- C2H4 adsorbed on α-cristobalite SiO2(101) with 4.9 Si-CH3 per nm², adsorbed as the whole molecule, 0.61 per square nanometre: HSE06-D3//r²SCAN+rVV10 (remark: not checked against measurements) adsorption energy (negative if bound) -0.22 eV